Simulation summary

1. a-InGaZnO4 obtained at a quenching rate of 270 K ps⁻¹, Ga atom (bonded to 4 O at 1.81 to 1.90 Å), quenched sample no. 1, free of defects: r2SCAN with semicore states (remark: such values missed their lab check; a learned potential made the glass) NQCC C_Q for Ga-71 20.0 MHz